First-principles data

With LDA, we obtain for Ba,Nb-codoped polar orthorhombic Hf₀.₅Zr₀.₅O₂ (Pca2₁) with 6.25% Ba and 12.5% Nb on the cation sites (stress-free, one quasi-random Hf13Zr13Nb4Ba2O64 cell, single domain, axis 1 the long one and 3 along the polarization as counted from fluorite) (remark: not checked against measurements) a stiffness coefficient C11 of 355 GPa, a stiffness coefficient C22 of 347 GPa, a stiffness coefficient C33 of 335 GPa, a stiffness coefficient C23 of 125 GPa, a stiffness coefficient C13 of 115 GPa and a stiffness coefficient C12 of 149 GPa.
With LDA, we obtain for wurtzite ZnS alloyed with Ca at 4.17% of the cation sites (stress-free, one quasi-random Zn46Ca2S48 cell, single domain) (remark: not checked against measurements) a stiffness coefficient C11 of 128 GPa, a stiffness coefficient C12 of 64 GPa, a stiffness coefficient C13 of 54 GPa, a stiffness coefficient C33 of 143 GPa and a stiffness coefficient C44 of 28 GPa.
Calculations on HfO₂:Ba (Pca2₁, 6.25% cation-site substitution, 3.12% of O sites vacant for charge balance) ((111) film at 0% biaxial strain, one quasi-random Hf30Ba2O62 cell, single domain, axis 1 the long one and 3 along the polarization as counted from fluorite) with PBEsol (remark: not checked against measurements) yield a stiffness coefficient C11 of 344 GPa, a stiffness coefficient C22 of 324 GPa, a stiffness coefficient C33 of 336 GPa, a stiffness coefficient C23 of 108 GPa, a stiffness coefficient C13 of 104 GPa and a stiffness coefficient C12 of 126 GPa.
Calculations on vacancy-compensated, anion-doped Pca2₁ Hf₀.₅Zr₀.₅O₂ with N on 3.12% of anion sites and 1.56% of O sites empty ((111) film at 0% biaxial strain, one quasi-random Hf16Zr16O61N2 cell, single domain, axis 1 the long one and 3 along the polarization as counted from fluorite) with PBEsol (remark: not checked against measurements) yield a stiffness coefficient C11 of 375 GPa, a stiffness coefficient C22 of 381 GPa, a stiffness coefficient C33 of 384 GPa, a stiffness coefficient C23 of 131 GPa, a stiffness coefficient C13 of 117 GPa and a stiffness coefficient C12 of 149 GPa.
Calculations on polar orthorhombic (Pca21) Hf0.5Zr0.5O2 with Y on 12.5% of the cation sites and F on 6.25% of the anion sites (stress-free, one quasi-random Hf14Zr14Y4O60F4 cell, single domain, axis 1 the long one and 3 along the polarization as counted from fluorite) with PBEsol (remark: not checked against measurements) yield a stiffness coefficient C11 of 345 GPa, a stiffness coefficient C22 of 364 GPa, a stiffness coefficient C33 of 359 GPa, a stiffness coefficient C23 of 127 GPa, a stiffness coefficient C13 of 110 GPa and a stiffness coefficient C12 of 140 GPa.
With HSE06, we obtain for Mg,Nb-codoped polar orthorhombic Hf₀.₅Zr₀.₅O₂ (Pca2₁) with 6.25% Mg and 12.5% Nb on the cation sites (stress-free, one quasi-random Hf13Zr13Nb4Mg2O64 cell, single domain, axis 1 the long one and 3 along the polarization as counted from fluorite) (remark: not checked against measurements) a stiffness coefficient C11 of 293 GPa, a stiffness coefficient C22 of 386 GPa, a stiffness coefficient C33 of 384 GPa, a stiffness coefficient C23 of 120 GPa, a stiffness coefficient C13 of 73 GPa and a stiffness coefficient C12 of 109 GPa.